Simulation summary

Pt5Ni2Ge4 (platinum nickel germanide) in P3m1 by DFT-r2SCAN -> mass density 13.46 g/cm3, ⟨dNN⟩ 2.457 Å, unit-cell parameter a 3.961 Å, c-axis lattice parameter 12.56 Å, average distance from the Pt site to its first coordination shell 2.858 Å
BaBiS3 (barium bismuth sulfide) in Pm-3m by DFT-r2SCAN -> mass density 5.179 g/cm3, ⟨dNN⟩ 2.824 Å, unit-cell parameter a 5.216 Å, average distance from the S site to its 2 nearest neighbors 2.608 Å
ordered ZnS0.25Se0.75 in Pmm2 by DFT-HSE06 -> mass density 4.933 g/cm3, ⟨dNN⟩ 2.411 Å, unit-cell parameter a 3.983 Å, b lattice parameter 7.970 Å, c-axis lattice parameter 5.626 Å, average distance from the Zn site to its 4 nearest neighbors 2.439 Å
SrMgCdSi2 (strontium magnesium cadmium silicide) in P4_2/mmc by DFT-PBEsol -> mass density 4.262 g/cm3, ⟨dNN⟩ 2.719 Å, unit-cell parameter a 4.437 Å, c-axis lattice parameter 11.10 Å, average distance from the Cd site to its 4 nearest neighbors 2.722 Å
intermetallic CoRu2Ni in P4/mmm by DFT-PBEsol -> mass density 11.20 g/cm3, ⟨dNN⟩ 2.545 Å, unit-cell parameter a 2.560 Å, c-axis lattice parameter 7.231 Å, average distance from the Ni site to its 12 nearest neighbors 2.572 Å
Zn3Ge in Immm by DFT-r2SCAN -> mass density 6.882 g/cm3, ⟨dNN⟩ 2.497 Å, unit-cell parameter a 4.995 Å, b lattice parameter 5.095 Å, c-axis lattice parameter 5.096 Å, average distance from the Zn site to its 12 nearest neighbors 2.908 Å
intermetallic HfNb2Ga4 in Immm by DFT-PBEsol -> mass density 9.242 g/cm3, ⟨dNN⟩ 2.513 Å, unit-cell parameter a 3.484 Å, b lattice parameter 3.883 Å, c-axis lattice parameter 17.08 Å, average distance from the Nb site to its 7 nearest neighbors 2.717 Å
intermetallic Ti4Ag3AuGa8 in I4/mmm by DFT-PBEsol -> mass density 8.461 g/cm3, ⟨dNN⟩ 2.772 Å, unit-cell parameter a 8.102 Å, c-axis lattice parameter 7.592 Å, average distance from the Ga site to its 12 nearest neighbors 2.805 Å
ordered CdSe0.25S0.75 in Cmmm by DFT-r2SCAN -> mass density 6.171 g/cm3, ⟨dNN⟩ 2.743 Å, unit-cell parameter a 7.806 Å, b lattice parameter 11.04 Å, c-axis lattice parameter 3.903 Å, average distance from the Cd site to its 6 nearest neighbors 2.760 Å
NaCuIn2Se4 (sodium copper indium selenide) in Aem2 by DFT-r2SCAN -> mass density 4.770 g/cm3, ⟨dNN⟩ 2.499 Å, unit-cell parameter a 8.554 Å, b lattice parameter 8.421 Å, c-axis lattice parameter 12.22 Å
Zr3SSe5 in Cm by r²SCAN+D3(BJ) -> mass density 5.152 g/cm3, ⟨dNN⟩ 2.641 Å, unit-cell parameter a 13.89 Å, b lattice parameter 3.766 Å, c-axis lattice parameter 8.949 Å, β (conventional cell) 105.2 deg
ordered MgSe0.5Te0.5 in Pmc2_1, Pm order with 67% unlike pairs by DFT-HSE06 -> mass density 3.559 g/cm3, ⟨dNN⟩ 2.633 Å